* melt-quenched amorphous InGaZnO$_{4}$ (quench rate 3 K/ps), O atom (bonded to 2 In, 1 Ga and 1 Zn; 3.87 Å from the defect) at an O vacancy holding one H (charge -1; as H on metal; the missing O was bonded to 1 In, 1 Ga and 2 Zn; nearest metals Zn at 1.6 Å, Zn at 1.9 Å, Ga at 2.2 Å, In at 2.6 Å and Ga at 3.0 Å): HSE06 on r2SCAN geometries (remark: such values missed their lab check; a learned potential made the glass; metals trap two of the electrons, and in HSE06 such forms are almost never as stable as charge +1) NQCC C_Q for ¹⁷O -2.59 MHz